Simulation summary

Task: estimate the ωB97X-D3(BJ) result for Ni(acac)2 + NH$_2$ → Ni(CH$_3$C(O)CHC(CH$_2$)O)(acac) + NH$_3$ in the gas phase (acac: acetylacetonate) (remark: a ground state's spin is unsure).
Answer: Hirshfeld charge on the Ni in the first product 0.42 e